TlIn2AcBr6 (space group #146); r2SCAN+rVV10 shifted to the HSE06 gap; direct absorption edge (α = 1 μm⁻¹): 3.49 eV; computed onset energy in excess of the band gap E_g: 0.06 eV; direct absorption edge (α = 10 μm⁻¹): 3.78 eV; α_dir(589 nm): 0.00 per μm; ideal solar cell efficiency η (thickness L = 0.5 μm, direct absorption): 1.3 %
BaZr2O5 (space group #12); r2SCAN shifted to the HSE06 gap; direct absorption edge (α = 1 μm⁻¹): 5.40 eV; computed onset energy in excess of the band gap E_g: 0.75 eV; direct absorption edge (α = 10 μm⁻¹): 6.02 eV; α_dir(589 nm): 0.00 per μm; ideal solar cell efficiency η (thickness L = 0.5 μm, direct absorption): 0.0 %